Simulation summary

| Formula | Space group | Method | Result |
|---|---|---|---|
| Li1 Pd2 Sn2 | P-3m1, #164 | DFT-r2SCAN | resistivity times mean free path along worst axis 16.6 ×10⁻¹⁶ Ω m² |
| O12 Pa1 Y6 | R-3, #148 | DFT-r2SCAN | resistivity times mean free path along worst axis 82.1 ×10⁻¹⁶ Ω m²; spin polarisation of current -99 % |
| Al4 Pt1 Sr1 | Cmcm, #63 | DFT-r2SCAN | resistivity times mean free path along worst axis 34.6 ×10⁻¹⁶ Ω m² |
| C1 Pt2 Sc6 | P2₁/c, #14 | DFT-r2SCAN | resistivity times mean free path along worst axis 44.4 ×10⁻¹⁶ Ω m² |
| Ga1 Zn1 Zr1 | P-6m2, #187 | DFT-r2SCAN | resistivity times mean free path along worst axis 25.9 ×10⁻¹⁶ Ω m² |
| YAgIn5 | P4/mmm | DFT-r2SCAN | resistivity times mean free path along worst axis 18.3 ×10⁻¹⁶ Ω m² |
| Hf5 In1 Mn4 | P4/mmm, #123 | DFT-r2SCAN | resistivity times mean free path along worst axis 203 ×10⁻¹⁶ Ω m² |
| CuRh2O4 | I41/amd | DFT-r2SCAN | resistivity times mean free path along worst axis 73.6 ×10⁻¹⁶ Ω m²; spin polarisation of current -99 % |
| Ge1 Nb1 Ni1 | Pnma, #62 | DFT-r2SCAN | resistivity times mean free path along worst axis 30.5 ×10⁻¹⁶ Ω m² |
| Gd2Al3Ge4 | Cmce | DFT-r2SCAN | resistivity times mean free path along worst axis 53.9 ×10⁻¹⁶ Ω m²; spin polarisation of current 12 % |
| Mg14AgGa | Amm2 | DFT-r2SCAN | resistivity times mean free path along worst axis 15.7 ×10⁻¹⁶ Ω m² |
| Si4 Ti2 W3 | P2₁/c, #14 | DFT-r2SCAN | resistivity times mean free path along worst axis 16.5 ×10⁻¹⁶ Ω m² |
| Pd5 Pt6 Ta1 | Immm, #71 | DFT-r2SCAN | resistivity times mean free path along worst axis 12.1 ×10⁻¹⁶ Ω m² |
| Mn2 Ni9 W1 | P4/mmm, #123 | DFT-r2SCAN | resistivity times mean free path along worst axis 178 ×10⁻¹⁶ Ω m² |
| TaNiPt | Ama2 | DFT-r2SCAN | resistivity times mean free path along worst axis 18.5 ×10⁻¹⁶ Ω m² |
| Ca2 Lu1 Se3 | P-3m1, #164 | DFT-r2SCAN | resistivity times mean free path along worst axis 107 ×10⁻¹⁶ Ω m² |
| Cd3 O4 Tl1 | Pmn2₁, #31 | DFT-r2SCAN | resistivity times mean free path along worst axis 43.2 ×10⁻¹⁶ Ω m² |
| S18 Sb11 | P1, #1 | r2SCAN+rVV10 | resistivity times mean free path along worst axis 981 ×10⁻¹⁶ Ω m² |
| Al1 Ga2 Ir2 Ni1 Zr3 | Amm2, #38 | DFT-r2SCAN | resistivity times mean free path along worst axis 71.5 ×10⁻¹⁶ Ω m² |
| Al1 V1 Zr1 | Amm2, #38 | DFT-r2SCAN | resistivity times mean free path along worst axis 47.5 ×10⁻¹⁶ Ω m² |
| Ni1 Np1 Si3 | I4mm, #107 | DFT-r2SCAN | resistivity times mean free path along worst axis 37.3 ×10⁻¹⁶ Ω m²; spin polarisation of current -24 % |
| Ag2 Br8 Ce1 Sn1 | P2/m, #10 | r2SCAN+rVV10 | resistivity times mean free path along worst axis 384 ×10⁻¹⁶ Ω m²; spin polarisation of current -14 % |
| Al8 Gd1 Mn4 | I4/mmm, #139 | DFT-r2SCAN | resistivity times mean free path along worst axis 18.3 ×10⁻¹⁶ Ω m²; spin polarisation of current 27 % |
| Nb4 Sb4 Ta1 | I4/m, #87 | DFT-r2SCAN | resistivity times mean free path along worst axis 33.4 ×10⁻¹⁶ Ω m² |